First-principles data

According to r²SCAN, the hcp Os(0001) / bcc Mo(110) junction (listed from the bottom up, matched at 15:14 surface cells, strained by up to 0.7%, each crystal's close-packed rows turned from the last one's by 11°) (remark: an idealized interface) has a lower osmium net Bader charge per unit area of -3.7 e/nm² and a Q_Bader/A of the upper Mo of 3.7 e/nm². According to transition-state theory on optB88-vdW//r²SCAN+rVV10 (no better than guessing on published processes), the initial uptake of bis(ethylcyclopentadienyl)ruthenium after the inhibitor acetic acid (100 Pa; a layer with a one-molecule gap in each cell wherever it stays) on pristine Ru(0001) compared to a-HfO2 with a surface OH density of 6.7 per nm² (p_precursor = 10 Pa) (remark: r2SCAN+rVV10 missed its lab check on sticking probabilities; first steps on ideal surfaces, not a film's selectivity; one patch of a glass that a learned potential made; this approach missed its lab check on selectivity; uptake on HfO2 is rough; uptake on Ru(0001) is rough) has a base-10 logarithm of the uptake rate on Ru(0001) relative to HfO2 at 150 °C of 17.0, a base-10 logarithm of the uptake rate on Ru(0001) relative to HfO2 at 250 °C of 12.8 and a base-10 logarithm of the uptake rate on Ru(0001) relative to HfO2 at 350 °C of 10.4. According to transition-state theory on HSE06-D3(BJ)//r²SCAN+rVV10, the reaction O-H* + Mo(NtBu)2(NMe2)2 → O-Mo(NtBu)2(NMe2)* + HNMe2 (Mo(NtBu)2(NMe2)2 = bis(tert-butylimido)bis(dimethylamido)molybdenum) on β-Si3N4(0001) with 6.0 OH/nm² and 6.0 NH/nm² (surface cell area 1.50 nm², p = 10 Pa) (remark: r2SCAN+rVV10 missed its lab check on sticking probabilities; a lower path may exist; the saddle may be that of another motion; the slab has a lower form) has a log₁₀ of the net reaction rate per surface site (s⁻¹) at 150 °C, side reactions ignored of 4.2, a log₁₀ of the net reaction rate per surface site (s⁻¹) at 250 °C, side reactions ignored of 4.1, a log₁₀ of the net reaction rate per surface site (s⁻¹) at 350 °C, side reactions ignored of 3.4 and a log₁₀ of the net reaction rate per surface site (s⁻¹) at 450 °C, side reactions ignored of 2.4. According to RPBE//rev-vdW-DF2, the reaction Ir(acac)(CO)2(g) + 3 NH3(g) → Ir(s) + 3 HCN(g) + 4 CO(g) + 13/2 H2(g) (acac: acetylacetonate) (remark: this method missed its lab check, putting depositions too far uphill) has an electronic contribution to the reaction energy of 10.10 eV, a free energy change of the reaction at 200 °C, 1 bar of each gas of 2.13 eV, a free energy change of the reaction at 300 °C, 1 bar of each gas of 0.83 eV and a free energy change of the reaction at 400 °C, 1 bar of each gas of -0.48 eV. According to PBEsol ΔSCF on r²SCAN geometries, Y on Ga's site in InGaZnO4 in P2/m (Ga and Zn ordered in rows, charge 0, atom: O with 1 Ga at 1.86 Å, 2 Zn at 1.95 to 2.29 Å and 1 Y at 2.14 Å, 2.1 Å from the defect) (remark: such values missed their lab check) has an O 1s core-level shift relative to the same site in the perfect crystal of -0.29 eV and an O 1s core-level shift with respect to the site-averaged pristine bulk value of -0.03 eV. At the r²SCAN+rVV10 level, monoclinic (P21/c) HfO2 with Al on 12.5% of the cation sites and compensating vacancies on 3.12% of the O sites, with the dopants clustered on neighbouring sites (supercell of Hf28Al4O62, σ_ij = 0 for all components) shows a unit-cell angle β of 100 degrees and a volume/cation of 33.51 Å³. At the r²SCAN+rVV10 level, a surface Ti atom (bonded to 8 Si, and to Cl of the adsorbate; 0.1 Å above the adsorbate-free surface's top heavy atom) beside reacted Si2Cl6 (split into Cl2Si2 (on Si and Ti), 3 × Cl (on Ti) and Cl (on Si and Ti)) on pristine C54 TiSi2(001) (adsorbate coverage of 0.64 per nm²) (remark: the thin slab distorts; the surface is metastable, as it has a lower form; other products may be lower) shows a d_min(Ti–Si) of 2.61 Å, a max. Ti-Si bond distance of 2.92 Å and a Ti–Cl bond length to the adsorbate of 2.24 Å. At the PBE0-D3(BJ)//ωB97X-D3(BJ) level, gaseous FeF(CO)4 (name: tetracarbonylfluoroiron) (remark: not checked against measurements; a ground state's spin is unsure) shows an adiabatic ionisation energy of 7.90 eV. According to HSE06 on r²SCAN geometries, an O atom (bonded to 1 In and 3 Zn at 1.97 to 2.10 Å) in amorphous indium gallium zinc oxide with an atomic ratio of In:Ga:Zn = 1:3:6 (non-defective cell, melt-quench realization 1) (remark: such values missed their lab check; a learned potential made the glass; the sign means little, as η is near 1) has a ¹⁷O quadrupolar coupling constant C_Q of -2.51 MHz. At the LC-ωPBE-D3(BJ)/SMD//B3LYP-D4 level, the reaction Si(OH)2(NH2)2 + H2O → NH3 + Si(OH)3(NH2) in aqueous solution (non-ionized species at 1 mol·L⁻¹ in pure water, solvent not modeled explicitly) (remark: checked against only a few measurements) shows a Gibbs free energy change for the reaction at 25 °C of -44.7 kJ mol⁻¹. According to transition-state theory on rev-vdW-DF2//r²SCAN+rVV10, the reaction H* + H* → H2(g) (recombinative desorption) at two neighbouring top atoms (Ga-H and Ga-H) on H-covered GaN(0001), strained by +3.0% in its plane (H on 3 of every 4 surface atoms, 1.11 nm² slab cell) (remark: r2SCAN+rVV10 missed its lab check on barriers) has a lg(k/s⁻¹) at 700 °C of 2.9, a lg(k/s⁻¹) at 900 °C of 4.9 and a lg(k/s⁻¹) at 1100 °C of 6.4. According to HSE06 on r²SCAN geometries, an O atom (bonded to 1 In and 3 Zn; 2.87 Å from the defect) at an O vacancy holding one H (charge -1; as H on metal; the missing O was bonded to 4 Zn; nearest metals Zn at 1.8 Å, Zn at 1.9 Å, Zn at 2.4 Å, Zn at 2.6 Å and Zn at 3.2 Å) in amorphous In-Zn-O with In:Zn = 1:5 (remark: such values missed their lab check; a learned potential made the glass; it may ionize in a larger cell; metals trap two of the electrons, and in HSE06 such forms are almost never as stable as charge +1) has a ¹⁷O quadrupolar coupling constant C_Q of 2.98 MHz. According to r²SCAN ΔSCF, a Zn atom (neighbours O at 1.98, 1.99, 2.16, 2.22 and 2.34 Å; nearest metal Ga at 3.22 Å; 2.44 Å from the defect) at interstitial H (charge +1; as a hydroxyl; nearest metals Ga at 2.4 Å, Ga at 2.4 Å, Zn at 2.4 Å, Ga at 2.7 Å and Zn at 2.9 Å) in amorphous indium gallium zinc oxide with an atomic ratio of In:Ga:Zn = 1:2:1 (remark: not checked against measurements; a learned potential made the glass; without the cell's charged background, about 0.2 eV higher per unit of positive charge) has a Zn 2p binding energy relative to the average for zinc in the defect-free film of 0.37 eV. At the LAK on r²SCAN geometries level, a Ga atom (neighbours O at 1.86, 1.91, 1.92 and 2.13 Å; H at 1.83 Å; nearest metal Ga at 3.00 Å; 1.83 Å from the defect) with the most spin in its sphere at an O vacancy holding two H (charge +1; as H2; the missing O was bonded to 1 In and 2 Ga; nearest metals Ga at 2.1 Å, In at 2.5 Å, Ga at 2.6 Å, Ga at 2.9 Å and Ga at 3.4 Å) in amorphous indium gallium zinc oxide with an atomic ratio of In:Ga:Zn = 1:4:1 (remark: not checked against measurements; a learned potential made the glass; the isotropic part lacks core polarization; this form is never the stable one in HSE06) shows an isotropic component of the ⁶⁹Ga hyperfine coupling tensor of 1455 MHz, a principal ⁶⁹Ga hyperfine coupling constant of smallest magnitude of 1390 MHz, an intermediate-magnitude principal component of the gallium-69 hyperfine interaction of 1392 MHz and a principal ⁶⁹Ga HFCC (largest in magnitude) of 1585 MHz. At the HSE level, ordinary oxygen site in the vicinity of the interface of amorphous HfO2 on amorphous InGa3Zn2O8 (1.4 Å into the amorphous InGa3Zn2O8 from interface 1, total charge +1, reaction: O-H → H on another O, sought towards the channel's middle) (remark: one path at one site in one model; the products have a lower arrangement; not checked against measurements) shows an activation energy for the reverse reaction, E_a,r of 0.18 eV and a reaction energy of -0.05 eV. At the r²SCAN+rVV10 level, rock salt AlN with Mg on 16.7% of the cation sites and Hf on 16.7% of the cation sites (stress-free, one quasi-random Al32Mg8Hf8N48 cell) (remark: this method missed its lab check) shows an energy above the wurtzite phase of 116.0 meV per formula unit. According to optB88-vdW//rev-vdW-DF2, the reaction iPr-amd* → CH3CH(CH2)NC(CH3)NCH(CH3)CH3* + H* on Al/Co-terminated CoAl(110) (iPr-amd: N,N'-diisopropylacetamidinate) (remark: the same calculation in rev-vdW-DF2 missed its lab check; the program warned about an electronic state) has an activation energy from the adsorbed reactant of 0.47 eV. At the r²SCAN + T-matrix and Boltzmann transport level, interstitial Ni (Ni_i) in α-alumina in R-3c, #167 (charge state +2, 2 unpaired electrons, free-carrier scattering neglected, defect concentration 1 × 10²⁰ cm⁻³, directionally averaged) (remark: this method missed its lab check on dopants that give free carriers; the defect's scattering is probably a little low; leaves out scattering by the defect's spin or reorientation) shows a reduction in lattice thermal conductivity at 300 K of 23 % and an increase in inverse thermal conductivity at 300 K of 7.5 m K/kW. According to r²SCAN ΔSCF on r²SCAN+rVV10 geometries, a C atom (bonded to 2 H, O and C) of intact adsorbed BuOH on surface-hydroxylated m-HfO2(-111) (2.3 OH_t and 2.3 OH_br per nm²) (adsorbate coverage of 0.76 per nm²) (remark: not checked against measurements) has a core-level C 1s binding-energy shift (relative to C bonded to 2 H, O and C in gaseous BuOH) of -0.26 eV, an initial-state part of the C 1s shift (relative to C bonded to 2 H, O and C in gaseous BuOH) of 1.00 eV and a final-state (screening) part of the C 1s shift (relative to C bonded to 2 H, O and C in gaseous BuOH) of -1.26 eV. At the r²SCAN+rVV10 level, atomic Br adsorbed on bare cubic TaN(100), distorted (0.65 adsorbates per nm²) (remark: this method missed its lab check; the thin slab distorts; the surface is metastable, as it has a lower form) shows a ΔE_ads (negative means binding) of -4.09 eV and an adsorption energy using one-half the total energy of free Br2 as the zero of -2.92 eV. At the r²SCAN-D4//ωB97X-D3(BJ) level, the gas-phase dissociation C2HF → C2H + F (parent molecule: fluoroacetylene) (remark: not checked against measurements) shows a D_0 of 5.54 eV. According to GGA-PBEsol, ZrSi2-type hafnium disilicide (remark: not checked against measurements) has a G/A (ballistic) across (111) of 0.368 ×10¹⁵ S/m² and a mean ballistic G/A, averaged over all planes of 0.331 ×10¹⁵ S/m². According to GGA-PBEsol, zinc oxide in P63mc, #186 (wurtzite phase, under pure shear stress on the (10-10) plane in the [0001] direction) (remark: not checked against measurements; in r2SCAN an instability sets in before the peak) has an engineering shear strain at peak shear stress of 33.2 %. At the LAK with a full core hole on r²SCAN geometries level, an O atom (neighbours In at 2.15 Å (which has 6 O), In at 2.19 Å (6 O), In at 2.25 Å (6 O), In at 2.27 Å (6 O)) in amorphous In-Ga-Zn oxide (In:Ga:Zn = 2:1:1) (defect-free, quenched sample 3, 1 eV broadening, energy scale calibrated to ZnO's measured peak) (remark: such values missed their lab check; a learned potential made the glass) shows an E_onset (O K-edge, σ = 0.25 Mb) of 531.37 eV, a center of gravity of the O K-edge absorption from 528 to 548 eV of 538.24 eV, an O K-edge XANES peak energy (peak 1 of 3) of 533.4 eV, an O K-edge NEXAFS peak energy (2nd peak out of 3) of 538.6 eV and a position of the 3rd of 3 oxygen K-edge X-ray absorption peaks of 546.8 eV. According to ωB97M-V without VV10//ωB97X-D3(BJ), gaseous AlMe2(vinyl) (name: dimethyl(vinyl)aluminium) (remark: not checked against measurements) has an isotropic static electronic polarizability of 11.6 Å³. At the transition-state theory on rev-vdW-DF2//r²SCAN+rVV10 level, the reaction RuO4 → RuO3* + O* at a full inhibitor layer of benzenethiol (bound by PhSH → C6H5S* + ½ H2; 5.4 per nm²) on Cu (111), bare (surface cell area 1.48 nm², p = 10 Pa) (remark: not checked against measurements; from a constrained structure, not a true saddle; the adsorbed precursor is ionized, so this holds only at about one per cell; the final products' energy is unknown; the top may be a constrained point on the way into the layer; with estimated vibrations) shows a log₁₀ of the net reaction rate per surface site (s⁻¹) at 150 °C, side reactions ignored of -37.5, a log₁₀ of the net reaction rate per surface site (s⁻¹) at 250 °C, side reactions ignored of -30.2 and a log₁₀ of the net reaction rate per surface site (s⁻¹) at 350 °C, side reactions ignored of -25.2. According to HSE06 on r²SCAN geometries, an O atom (bonded to 4 In at 2.09 to 2.26 Å) in amorphous indium gallium zinc oxide with an atomic ratio of In:Ga:Zn = 5:1:3 (non-defective cell, melt-quench realization 1) (remark: such values missed their lab check; a learned potential made the glass) has a ¹⁷O quadrupolar coupling constant C_Q of -2.29 MHz. At the HSE level, Cu substituting for Ti (Cu_Ti) in rutile titanium dioxide (charge -1, spin 1, about D2h symmetry, nucleus: Cu with 6 O at 1.99 Å, part of the defect and with the most spin) (remark: transition-metal guests' couplings missed their lab check; much of the isotropic part may be the PAW potential's error; the orbital term is left out, and may be large) shows a ⁶³Cu isotropic hyperfine constant of -273 MHz. According to ωB97M-V/SMD//B3LYP-D4, the aqueous cleavage of the Si-O bond of Si(OH)2-O in the ring Si(OH)2O(Si(OH)2O)3 (a cluster model of SiO2) by acid hydrolysis with H3O⁺ (associative pathway, 3 additional explicit waters, etchant concentration 1 mol/L) (remark: this method missed its lab check; probably too high, as the hydronium must stay beside the bond) has a gas-phase electronic term ΔE‡_gas of the Gibbs energy of activation at 25 °C of -20.6 kJ mol⁻¹, an implicit solvation term in ΔG‡ (25 °C) of 25.6 kJ mol⁻¹, a vibrational zero-point term in the activation Gibbs energy at T = 25 °C of 14.5 kJ mol⁻¹, a thermal enthalpy term ΔH‡_therm of the Gibbs energy of activation at 25 °C of -6.2 kJ mol⁻¹ and a −TΔS contribution to ΔG‡ at 25 °C of 69.7 kJ mol⁻¹. At the transition-state theory on HSE06-D3(BJ)//r²SCAN+rVV10 with a ωB97M-V cluster correction level, the etch step (*O)3Si(CH3) + HF(g) + H2O(g) → (*O)2SiF(CH3) + *OH + H2O(g) (HF breaking the Si-O back bond, with H2O as the proton's relay) on SiO2(101) surface in the α-cristobalite phase with a silanol number of 4.9 OH/nm² (single silanols) (simulation cell of 1.63 nm²) (remark: r2SCAN+rVV10 missed its lab check on barriers; the products lie above the transition state) shows a decadic logarithm of the barrier-crossing rate constant in s⁻¹ from the adsorbed state at 25 °C of -15.0, a decadic logarithm of the barrier-crossing rate constant in s⁻¹ from the adsorbed state at 250 °C of -3.2 and a decadic logarithm of the barrier-crossing rate constant in s⁻¹ from the adsorbed state at 600 °C of 3.1. At the r²SCAN level, interstitial Y in a-SiCN:H with 39 at.% H (charge state 0, ground-state site in each structural model, averaged over models) (remark: not checked against measurements; the glass is a bond-switching model; the glass settled further in some cells) shows an insertion energy relative to bulk Y of -0.08 eV and a dissolution energy with respect to a free Y atom of -4.20 eV. According to rev-vdW-DF2, the reaction Ru(MeCp)2(g) → Ru(s) + 17/2 C(s) + 7/2 CH4(g) (remark: this method missed its lab check, putting depositions too far uphill) has an electronic contribution to the reaction energy of -4.50 eV, a free energy change of the reaction at 200 °C, 1 bar of each gas of -6.02 eV, a free energy change of the reaction at 300 °C, 1 bar of each gas of -6.30 eV and a free energy change of the reaction at 400 °C, 1 bar of each gas of -6.57 eV.